Simulation summary

Na2ZnB6O11 [C2/c] by r2SCAN meta-GGA → highest phonon frequency ω_max 1544 cm^-1, highest longitudinal-optic mode frequency at the Brillouin zone centre 1543 cm^-1, average phonon wavenumber 608 cm^-1, Debye temperature Θ_D based on the mean phonon frequency ⟨ω⟩ 1166 K, maximum phonon gap width Δω_max 121 cm^-1, zero-point energy 113.0 meV/atom
GeAsTe3 [P21/m] by r2SCAN+rVV10 → highest phonon frequency ω_max 210 cm^-1, average phonon wavenumber 101 cm^-1, Debye temperature Θ_D based on the mean phonon frequency ⟨ω⟩ 194 K, maximum phonon gap width Δω_max 0 cm^-1, zero-point energy 18.9 meV/atom, mass-specific isochoric heat capacity at 298 K 0.230 J g⁻¹ K⁻¹
ScV2O6 [Cm] by r2SCAN+U → highest phonon frequency ω_max 1044 cm^-1, highest longitudinal-optic mode frequency at the Brillouin zone centre 1042 cm^-1, average phonon wavenumber 400 cm^-1, Debye temperature Θ_D based on the mean phonon frequency ⟨ω⟩ 766 K, maximum phonon gap width Δω_max 29 cm^-1, zero-point energy 74.3 meV/atom
K3Si(NO3)F6 [P63/mmc] by r2SCAN meta-GGA → highest phonon frequency ω_max 1430 cm^-1, highest longitudinal-optic mode frequency at the Brillouin zone centre 1430 cm^-1, average phonon wavenumber 380 cm^-1, Debye temperature Θ_D based on the mean phonon frequency ⟨ω⟩ 729 K, maximum phonon gap width Δω_max 308 cm^-1, zero-point energy 70.6 meV/atom
Ni3TeO8 [P2] by r2SCAN+U (remark: may be too low, without LO-TO splitting) → highest phonon frequency ω_max 727 cm^-1
ordered GeTe0.8Se0.2 [I4/mmm] by r2SCAN+rVV10 (remark: has imaginary modes; may be too low, without LO-TO splitting) → highest phonon frequency ω_max 177 cm^-1
YRh2PtB [P4/mmm] by r2SCAN meta-GGA → highest phonon frequency ω_max 725 cm^-1, average phonon wavenumber 217 cm^-1, Debye temperature Θ_D based on the mean phonon frequency ⟨ω⟩ 415 K, maximum phonon gap width Δω_max 183 cm^-1, zero-point energy 40.3 meV/atom, mass-specific isochoric heat capacity at 298 K 0.220 J g⁻¹ K⁻¹
MgNb3O8 [Cm] by r2SCAN meta-GGA (remark: has imaginary modes; may be too low, without LO-TO splitting) → highest phonon frequency ω_max 943 cm^-1
AlCrS3 [Pnma] by r2SCAN meta-GGA → highest phonon frequency ω_max 510 cm^-1, average phonon wavenumber 275 cm^-1, Debye temperature Θ_D based on the mean phonon frequency ⟨ω⟩ 527 K, maximum phonon gap width Δω_max 60 cm^-1, zero-point energy 51.1 meV/atom, mass-specific isochoric heat capacity at 298 K 0.606 J g⁻¹ K⁻¹
Na3AuO2 [P42/mnm] by r2SCAN meta-GGA → highest phonon frequency ω_max 619 cm^-1, highest longitudinal-optic mode frequency at the Brillouin zone centre 619 cm^-1, average phonon wavenumber 240 cm^-1, Debye temperature Θ_D based on the mean phonon frequency ⟨ω⟩ 461 K, maximum phonon gap width Δω_max 117 cm^-1, zero-point energy 44.7 meV/atom
Bi6MnSe10 [R-3m] by r2SCAN+rVV10 (remark: may be too low, without LO-TO splitting) → highest phonon frequency ω_max 188 cm^-1
MnFe2Sb2(PO4)6 [R-3] by r2SCAN+U → highest phonon frequency ω_max 1287 cm^-1, highest longitudinal-optic mode frequency at the Brillouin zone centre 1283 cm^-1, average phonon wavenumber 498 cm^-1, Debye temperature Θ_D based on the mean phonon frequency ⟨ω⟩ 955 K, maximum phonon gap width Δω_max 280 cm^-1, zero-point energy 92.5 meV/atom
Y4CoCr3O12 [P-1] by r2SCAN+U → highest phonon frequency ω_max 724 cm^-1, average phonon wavenumber 371 cm^-1, Debye temperature Θ_D based on the mean phonon frequency ⟨ω⟩ 712 K, maximum phonon gap width Δω_max 34 cm^-1, zero-point energy 69.0 meV/atom, mass-specific isochoric heat capacity at 298 K 0.494 J g⁻¹ K⁻¹
ZnScRhO4 [Imma] by r2SCAN meta-GGA → highest phonon frequency ω_max 667 cm^-1, highest longitudinal-optic mode frequency at the Brillouin zone centre 661 cm^-1, average phonon wavenumber 368 cm^-1, Debye temperature Θ_D based on the mean phonon frequency ⟨ω⟩ 706 K, maximum phonon gap width Δω_max 0 cm^-1, zero-point energy 68.4 meV/atom
CdC2O2N2H6I2 [P-1] by r2SCAN+rVV10 → highest phonon frequency ω_max 3583 cm^-1, highest longitudinal-optic mode frequency at the Brillouin zone centre 3583 cm^-1
AgAlCl5 [C2/c] by r2SCAN+rVV10 → highest phonon frequency ω_max 542 cm^-1, highest longitudinal-optic mode frequency at the Brillouin zone centre 542 cm^-1, average phonon wavenumber 186 cm^-1, Debye temperature Θ_D based on the mean phonon frequency ⟨ω⟩ 358 K, maximum phonon gap width Δω_max 83 cm^-1, zero-point energy 34.7 meV/atom